Computed values

- MgRh5 (#65): HSE06 hybrid DFT (remark: without LO-TO splitting) top optical phonon 314 cm⁻¹